formula, space group, system, theory, result, experiment
wurtzite AlN, -, "V_N^0 center, 36-atom simulation cell", PBE+D3(BJ), calculated largest eigenvalue gap in the neighborhood of the Fermi level 2.741 eV; calculated electronic gap between occupied and empty levels 0.000 eV, "undoped AlN (wurtzite, P63mc): band gap 6.2 eV (300 K, direct)"
ZrHfSr2O6, I4/m, "N_O center (2-fold site), site fraction 1/18", HSEsol, calculated largest eigenvalue gap in the neighborhood of the Fermi level 3.408 eV; calculated electronic gap between occupied and empty levels 0.000 eV; total magnetization of the cell 1 μ_B; highest spin moment of any atom 0.715 μ_B, -